Computed values

Crystal; Space group; System; Functional; Remark; Result
monoclinic Ti5VN6; C2/m; (100) face, thickness t = 18.8 Å; LDA; doubtful: it includes the strain energy of another functional's geometry; surface energy per unit area 1.6 J/m2
orthorhombic ordered Al0.5Ga0.5As0.75Sb0.25; Pmm2; -; PBEsol; doubtful; hole effective mass (harmonic mean over directions) 0.123 m_e
monoclinic Bi3SbSeTe5; Cm; isolated sheet, 2 monolayers; optB88-vdW; -; electron band mass 0.10 m_e
orthorhombic ordered Ga0.5Al0.5N; C222; Al-site Zn, -1.5% equibiaxial strain in (110) ∥ cubic {100}, replacing 1 in every 8; PBEsol; -; "lattice constant a 4.377 Å; b lattice parameter 4.542 Å; cell parameter along the c axis 4.356 Å; average distance from the dopant site to its 4 nearest neighbors 1.990 Å; change in average atomic volume 0.626 %"